| Formula | Space group | Case | Functional | Q_Bader(F), q = +1 [e] | Q_Bader(F), q = -1 [e] |
|---|---|---|---|---|---|
| luzonite Ga3AlAs4 | P-43m | interstitial F, an ordered alloy | DFT (r2SCAN) | -0.86 | -0.93 |